According to optB88-vdW, hexagonal Al$_{2}$C (P6$_{3}$/mmc) has a density of electronic states g(E) within roughly 0.4 eV on either side of the Fermi level of 0.046 states/eV per atom.
At the HSE06 level, a neutral Pd-on-Pt antisite defect (site 1 of 2) in triclinic Pt$_{4}$Pd$_{5}$In$_{4}$ (P$\bar{1}$) (26-atom supercell) shows a density of electronic states g(E) within roughly 0.4 eV on either side of the Fermi level of 0.318 states/eV per atom.
At the optPBE-vdW level, a neutral Co-site vacancy in tetragonal Mg$_{2}$Rh$_{5}$CoB$_{2}$ (P4/mbm) (40-atom supercell) shows a density of electronic states g(E) within roughly 0.4 eV on either side of the Fermi level of 0.574 states/eV per atom, a spin polarization near the Fermi level of -27.94 %, a cell spin magnetic moment of 8.284 μ_B and a maximum spin magnetic moment on a single atom of 2.042 μ_B.
According to PBEsol, a neutral Ta-site vacancy in monoclinic Ta$_{2}$WV$_{3}$C$_{6}$ (C2/m) (24-atom supercell) has a density of electronic states g(E) within roughly 0.4 eV on either side of the Fermi level of 0.417 states/eV per atom.
At the PBEsol level, a neutral Cr-site vacancy in rhombohedral HgCrF$_{6}$ (R$\bar{3}$) (32-atom supercell) shows a density of electronic states g(E) within roughly 0.4 eV on either side of the Fermi level of 0.579 states/eV per atom, a spin polarization near the Fermi level of 64.06 %, a cell spin magnetic moment of 2 μ_B and a maximum spin magnetic moment on a single atom of 0.759 μ_B.
According to PBEsol, V substituting for Cr in Cr4AgZnS8 (F-43m) (12.5% V) has a density of electronic states g(E) within roughly 0.4 eV on either side of the Fermi level of 0.350 states/eV per atom, a spin polarization near the Fermi level of 79.60 %, a cell spin magnetic moment of 20.97 μ_B and a maximum spin magnetic moment on a single atom of 2.680 μ_B.
According to LAK, Cu2Al3 (P-3m1) has a density of electronic states g(E) within roughly 0.4 eV on either side of the Fermi level of 0.223 states/eV per atom.
At the LDA level, hexagonal Mn$_{4}$ZnN$_{3}$ (P6$_{3}$/mmc) shows a density of electronic states g(E) within roughly 0.4 eV on either side of the Fermi level of 0.747 states/eV per atom, a spin polarization near the Fermi level of -4.33 % and a maximum spin magnetic moment on a single atom of 2.708 μ_B.
At the PBEsol level, tetragonal ScRhPtSn (I$\bar{4}$m2) shows a density of electronic states g(E) within roughly 0.4 eV on either side of the Fermi level of 0.469 states/eV per atom.
At the r²SCAN level, La2Cu4As3 (I-4m2) shows a density of electronic states g(E) within roughly 0.4 eV on either side of the Fermi level of 0.449 states/eV per atom.
At the PBEsol level, quadruple perovskite YCr$_{4}$Cu$_{3}$O$_{12}$ shows a density of electronic states g(E) within roughly 0.4 eV on either side of the Fermi level of 0.439 states/eV per atom, a spin polarization near the Fermi level of 66.28 % and a maximum spin magnetic moment on a single atom of 1.733 μ_B.
According to HSE06, Si at the Ga position (next to 4 As) in orthorhombic InGa$_{2}$NAs$_{2}$ (Imm2) (25% Si doping) has a density of electronic states g(E) within roughly 0.4 eV on either side of the Fermi level of 0.161 states/eV per atom.
At the HSE06 level, the neutral N self-interstitial in tetragonal TiNb$_{3}$C$_{2}$N$_{2}$ (I4/mmm) (32-atom supercell) shows a density of electronic states g(E) within roughly 0.4 eV on either side of the Fermi level of 0.293 states/eV per atom.
At the WC level, orthorhombic SrPtIn$_{4}$ (Cmcm) shows a density of electronic states g(E) within roughly 0.4 eV on either side of the Fermi level of 0.380 states/eV per atom.
At the PBEsol level, O at the C position (site 3 of 3) in rhombohedral TaNb$_{5}$C$_{6}$ (R32) (1-in-12 replacement) shows a density of electronic states g(E) within roughly 0.4 eV on either side of the Fermi level of 0.459 states/eV per atom.
According to PBEsol, a neutral Ag vacancy in Co6AgCu (C2/m) (32-atom cell) has a density of electronic states g(E) within roughly 0.4 eV on either side of the Fermi level of 1.190 states/eV per atom, a spin polarization near the Fermi level of -72.23 %, a cell spin magnetic moment of 40.86 μ_B and a maximum spin magnetic moment on a single atom of 1.784 μ_B.
At the r²SCAN level, Sr at the Ba position (site 2 of 2) in hexagonal BaGaGe (P6$_{3}$/mmc) (1-in-12 replacement) shows a density of electronic states g(E) within roughly 0.4 eV on either side of the Fermi level of 0.410 states/eV per atom.
According to N12, Ca3Ag2Zn7 (C2/m) has a density of electronic states g(E) within roughly 0.4 eV on either side of the Fermi level of 0.465 states/eV per atom.
According to HSE06+D3(BJ), a neutral S-site vacancy (site 3 of 6) in trigonal Mo$_{3}$VS$_{6}$Se$_{2}$ (P3m1) (36-atom supercell) has a density of electronic states g(E) within roughly 0.4 eV on either side of the Fermi level of 0.076 states/eV per atom, a spin polarization near the Fermi level of 18.62 %, a cell spin magnetic moment of 3.099 μ_B and a maximum spin magnetic moment on a single atom of 1.124 μ_B.
At the HSE06 level, Ge substituting for Bi in AmBi (R-3m) (1 in 14) shows a density of electronic states g(E) within roughly 0.4 eV on either side of the Fermi level of 0.768 states/eV per atom, a cell spin magnetic moment of 0.000 μ_B and a maximum spin magnetic moment on a single atom of 6.518 μ_B.
At the vdW-DF-C09 level, Ir at the Co position in orthorhombic LaCoAl (Pbcm) (1-in-8 replacement) shows a density of electronic states g(E) within roughly 0.4 eV on either side of the Fermi level of 0.770 states/eV per atom.
According to r²SCAN+SOC, Sr at the Ca position in tetragonal CaMgLa$_{2}$ (P4/mmm) (1-in-8 replacement) has a density of electronic states g(E) within roughly 0.4 eV on either side of the Fermi level of 1.149 states/eV per atom.
According to SCAN+rVV10, Ag at the Cu position in orthorhombic Zr$_{2}$CuP (Amm2) (1-in-7 replacement) has a density of electronic states g(E) within roughly 0.4 eV on either side of the Fermi level of 0.582 states/eV per atom.
According to AM05, monoclinic CaLa$_{5}$Au$_{6}$ (C2/m) has a density of electronic states g(E) within roughly 0.4 eV on either side of the Fermi level of 0.858 states/eV per atom.